{"formula": "Si", "case": "Te-B pair (Te_Si–B_Si), charge 0, Cs but nearly C3v symmetry, local vibrational mode: the 2nd highest of 2", "xc": "r²SCAN", "remark": "a nearby empty level may soften the modes too much", "isotope shift of the harmonic wavenumber (¹⁰B in place of ¹¹B at the defect's B) [cm-1]": 24.7, "isotope shift of the harmonic wavenumber (³⁰Si in place of ²⁸Si at a Si 2.08 Å from the defect's B) [cm-1]": -2.6}